According to hybrid DFT (HSE06), BaCdSbF (P4/nmm) has a high-frequency dielectric constant ε∞ of 7.82, an index of refraction of 2.80, a birefringence δ of 0.682, a below-gap reflectance of 0.224 and an electronic polarizability αe of 16.9 Å³ per formula unit.

According to r2SCAN+U, γs-Li2FeSiO4 (at 600 K) has a lattice thermal conductivity (κl) along [100] of 4.8 W/(m·K), a κph ∥ b of 3.7 W/(m·K) and a lattice thermal conductivity κl in the c direction of 3.6 W/(m·K).

At the DFT (r2SCAN) level, BaMg2Al2N4 (Cm) shows an elastic stiffness C44 of 103 GPa, an elastic stiffness C55 of 106 GPa, an elastic stiffness C66 of 108 GPa, an elastic stiffness C15 of -14.8 GPa, an elastic stiffness C25 of 0.0 GPa and an elastic stiffness C35 of 10.1 GPa.

At the DFT (r2SCAN) level, AgInCr4S8 thiospinel (at 600 K) shows a phonon frequency below which 50% of the heat is carried of 37 cm^-1 and a phonon frequency below which 90% of the heat is carried of 157 cm^-1.